Q: What does r²SCAN's bands fitted to HSE06's (with spin-orbit coupling) give for orthorhombic LuWB₄ [Pbam] (temperature: 600, bands: hse06, carriers: holes, doping: 19)?
A: The band gap of the bands used, in HSE06 with spin-orbit coupling is 0.44 eV.

Q: What does r²SCAN+U give for TiV6O8 [I-42m]?
A: The largest atomic moment is 2.17 μB, the magnetisation is 0.00 T and the lead of parallel spins over the best other order is -269 meV per magnetic atom.

Q: What does DFT-HSE06 give for rhombohedral SrHgO₂ [R3̄m]?
A: The calculated least direct gap is 4.23 eV.

Task: estimate the DFT-r2SCAN result for rhombohedral Li₂YScC₂ [R3m].
Answer: volume 13.9 Å³/atom